Simulation summary

- Sr2Zn3Ga4Al [P-4m2]: DFT (r2SCAN) mean Bader basin volume (Sr) 19.0 Å³, mean Bader basin volume (Zn) 19.1 Å³, mean Bader basin volume (Ga) 23.4 Å³, mean Bader basin volume (Al) 13.9 Å³
- La2Ti2O5Se2 [C2/m]: DFT (r2SCAN) mean Bader basin volume (La) 18.3 Å³, mean Bader basin volume (Ti) 7.8 Å³, mean Bader basin volume (O) 15.3 Å³, mean Bader basin volume (Se) 28.5 Å³
- melilite-type Y2Be2GeO7: DFT (r2SCAN) mean Bader basin volume (Y) 12.4 Å³, mean Bader basin volume (Be) 1.3 Å³, mean Bader basin volume (Ge) 7.1 Å³, mean Bader basin volume (O) 13.7 Å³
- Cs2Pb2ICl5 [Amm2]: r²SCAN+rVV10 mean Bader basin volume (Cs) 42.0 Å³, mean Bader basin volume (Pb) 23.9 Å³, mean Bader basin volume (I) 54.1 Å³, mean Bader basin volume (Cl) 36.4 Å³
- vanadium(IV) sulfate [P1]: r²SCAN+U mean Bader basin volume (V) 7.0 Å³, mean Bader basin volume (S) 3.6 Å³, mean Bader basin volume (O) 15.4 Å³
- LaMg6Ni6 [Immm]: DFT (r2SCAN) mean Bader basin volume (La) 23.2 Å³, mean Bader basin volume (Mg) 6.9 Å³, mean Bader basin volume (Ni) 23.2 Å³
- SrCuIn5 [P4/mmm]: DFT (r2SCAN) mean Bader basin volume (Sr) 18.6 Å³, mean Bader basin volume (Cu) 17.3 Å³, mean Bader basin volume (In) 27.6 Å³
- Rh2CuIn [P4/mmm]: DFT (r2SCAN) mean Bader basin volume (Rh) 16.6 Å³, mean Bader basin volume (Cu) 11.0 Å³, mean Bader basin volume (In) 14.2 Å³
- Na2SrMnBr8 [P2/m]: r²SCAN+U+rVV10 mean Bader basin volume (Na) 9.4 Å³, mean Bader basin volume (Sr) 20.0 Å³, mean Bader basin volume (Mn) 10.0 Å³, mean Bader basin volume (Br) 38.0 Å³
- ilmenite-type MnVO3 [P-1]: r²SCAN+U mean Bader basin volume (Mn) 9.6 Å³, mean Bader basin volume (V) 7.0 Å³, mean Bader basin volume (O) 12.1 Å³
- CsNaAg2Cl4 [I222]: r²SCAN+rVV10 mean Bader basin volume (Cs) 34.8 Å³, mean Bader basin volume (Na) 10.0 Å³, mean Bader basin volume (Ag) 23.6 Å³, mean Bader basin volume (Cl) 32.7 Å³
- Na11Zn2O8 [Pmm2]: DFT (r2SCAN) mean Bader basin volume (Na) 9.1 Å³, mean Bader basin volume (Zn) 12.8 Å³, mean Bader basin volume (O) 20.5 Å³
- K2PbNpCl8 [P2/m]: r²SCAN+U mean Bader basin volume (K) 22.0 Å³, mean Bader basin volume (Pb) 25.8 Å³, mean Bader basin volume (Np) 18.5 Å³, mean Bader basin volume (Cl) 37.3 Å³
- Fr2LiTlCl6 [Fm-3m]: r²SCAN+rVV10 mean Bader basin volume (Fr) 39.2 Å³, mean Bader basin volume (Li) 3.9 Å³, mean Bader basin volume (Tl) 17.3 Å³, mean Bader basin volume (Cl) 30.5 Å³
- TaWMn4 [F-43m]: DFT (r2SCAN) mean Bader basin volume (Ta) 14.5 Å³, mean Bader basin volume (W) 17.7 Å³, mean Bader basin volume (Mn) 11.8 Å³
- CuAu-type In0.5Ga0.5P: DFT (r2SCAN) mean Bader basin volume (In) 20.9 Å³, mean Bader basin volume (Ga) 15.3 Å³, mean Bader basin volume (P) 27.7 Å³